DFT results

r2SCAN+rVV10 predicts that a free-standing (100)-oriented film of polar orthorhombic HfO₂ (Pmn21, 8 cation layers thick) (Miller indices referred to a 3.4 × 5.1 × 3.8 Å cell, 3 H₂O adsorbed per 39 Å² surface cell on each side) (remark: this method missed its lab check) has a surface energy (mean of both faces, relative to the crystal and free H2O at 0 K) of 0.0 J/m² and an average adsorption energy E_ads per H₂O molecule, referenced to the clean slab (negative if favourable) of -1.817 eV. PBEsol on r2SCAN+rVV10 geometries predicts that a free-standing (100) film of 6 cation layers cut from body-centred tetragonal (P42/mnm) AlN (5.3 × 5.3 × 3.1 Å cell setting, 2×1 lateral supercell, uptake of 2 HF per 33 Å² of each surface) (remark: not checked against measurements) has a surface energy (mean of both faces, relative to the crystal and free HF at 0 K) of -1.1 J/m², a total energy referenced to the bulk P63mc wurtzite crystal and isolated HF molecules (T = 0 K) of -106.4 meV per cation, a polymorph energy of the parent crystal versus bulk wurtzite (P63mc) of 76.8 meV per cation and an average adsorption energy E_ads per HF molecule, referenced to the clean slab (negative if favourable) of -2.827 eV. r2SCAN+rVV10 predicts that a free-standing (100) film of 6 cation layers cut from non-polar orthorhombic (Pbcn) ZrO2 (indexed on a 5.0 × 5.6 × 5.2 Å cell, with 1 × (O replaced by NH) on each face per 29 Å² cell) (remark: not checked against measurements; the Pbcn crystal isn't quite a minimum; it may have no barrier to the lower form; only metastable) has a surface energy (mean of both faces, relative to the crystal and free NH3 and H2O at 0 K) of 2.7 J/m², an energy measured from bulk monoclinic (P21/c) and reservoirs of free NH₃ and H₂O at 0 K of 973.5 meV per cation and a ΔE above the lowest-energy configuration found for the same film of 128 meV per cation. PBEsol on r2SCAN+rVV10 geometries gives an isolated (0001)-oriented La₂O₃ film with 4 cation layers, taken from the hexagonal P-3m1 structure (3.9 × 3.9 × 6.1 Å cell setting, 2×2 lateral supercell, uptake of 1 NH₃ per 53 Å² of each surface) (remark: not checked against measurements) a surface energy (mean of both faces, relative to the crystal and free NH3 at 0 K) of 0.6 J/m², a ΔE with bulk hexagonal (P-3m1) and free NH₃ at 0 K as references of 263.8 meV per cation and an average adsorption energy E_ads per NH₃ molecule, referenced to the clean slab (negative if favourable) of -0.538 eV. PBEsol on r2SCAN+rVV10 geometries predicts that a freestanding (011)-oriented antipolar Pbca Hf₀.₅Zr₀.₅O₂ thin film with a thickness of 8 cation layers (indexed with a = 10.0 Å, b = 5.2 Å, c = 5.1 Å, alternating Hf/Zr layers, coverage of 3 H₂O per 73 Å² surface cell on each side) (remark: the same calculation in r2SCAN+rVV10 missed its lab check) has a surface energy (mean of both faces, relative to the crystal and free H2O at 0 K) of 0.5 J/m² and an average adsorption energy E_ads per H₂O molecule, referenced to the clean slab (negative if favourable) of -1.848 eV. PBEsol on r2SCAN+rVV10 geometries gives free-standing GeO₂(100) (α-PbO₂-type parent phase, Pbcn, No. 60, thickness of 12 cation layers) (clean slab, indexed to a 4.3 × 5.3 × 4.8 Å bulk cell) (remark: not checked against measurements) a surface energy (mean of both faces) of 1.6 J/m², an excess energy over the rutile-type (P42/mnm) bulk crystal of 313.3 meV per cation, a relative energy of the corresponding bulk phase (bulk rutile, P42/mnm, taken as zero) of 98.0 meV per cation and an abs(E_vac(top face) − E_vac(bottom face)) of 0.00 eV. one-shot HSE06 on r2SCAN+rVV10 orbitals and geometries predicts that a free-standing (0001) film of 6 cation layers cut from wurtzite (P63mc) ZnO (2×2 cell, with 1 × (O²⁻ added on the positive face and O²⁻ taken off on the negative face) per 36 Å² cell) (remark: not checked against measurements; unsure, as the film's gap is nearly or fully closed in r2SCAN+rVV10) has a surface energy (mean of both faces) of 1.5 J/m² and an E_rel (ref. bulk WZ, P63mc) of 279.4 meV per cation. r2SCAN+rVV10 predicts that the 4-cation-layer brookite TiO₂(210) slab in vacuum (Miller indices referred to a 9.2 × 5.4 × 5.1 Å cell, 4 H₂O adsorbed per 73 Å² surface cell on each side) (remark: this method missed its lab check) has a surface energy (mean of both faces, relative to the crystal and free H2O at 0 K) of 0.0 J/m² and an average adsorption energy E_ads per H₂O molecule, referenced to the clean slab (negative if favourable) of -1.302 eV.